According to PBEsol, In₂TlGaTe₄ (I222, orthorhombic) (under biaxial strain of -2.4% in the (100) plane) has a longest distance from In to its first shell of neighbours of 3.510 Å and a strain normal to the (100) plane of 1.593 %.
According to PBE, ordered Sc₀.₅In₀.₂₅Al₀.₂₅N (C2/m, monoclinic) (+0.8% axial strain in the [100] direction) has a longest distance from In to its first shell of neighbours of 2.313 Å and a mean transverse strain of -0.148 %.
At the LDA level, ordered In₀.₈Ga₀.₂P (Cm, monoclinic) (under biaxial strain of -3% in the (010) plane) shows a longest distance from In to its first shell of neighbours of 2.499 Å and a strain normal to the (010) plane of 2.364 %.
According to PBEsol, ordered InTe₀.₆S₀.₄ (I4/mmm, tetragonal) (-3% axial strain in the [100] direction) (remark: doubtful: the result may have an error that comes from the set-up or the analysis) has a longest distance from In to its first shell of neighbours of 3.009 Å.
According to PBEsol, ordered In₀.₆Ga₀.₄N (Cm, monoclinic) (-0.75% axial strain in the [010] direction) has a longest distance from In to its first shell of neighbours of 2.175 Å and a mean transverse strain of 0.206 %.
According to PBE, LaCu2InO4 (C2/m) (+2% biaxial strain in the (001) plane) has a longest distance from In to its first shell of neighbours of 2.322 Å and a strain normal to the (001) plane of -2.407 %.
At the PBE level, ordered In₀.₇₅Al₀.₂₅P₀.₅As₀.₅ (Pmm2, orthorhombic) (under biaxial strain of -3% in the (001) plane) shows a longest distance from In to its first shell of neighbours of 2.629 Å and a strain normal to the (001) plane of 3.057 %.
At the PBEsol level, ordered Sc₀.₅In₀.₂₅Ga₀.₂₅N (P2₁/m, monoclinic) (under biaxial strain of -1.6% in the (001) plane) shows a longest distance from In to its first shell of neighbours of 2.304 Å and a strain normal to the (001) plane of 0.816 %.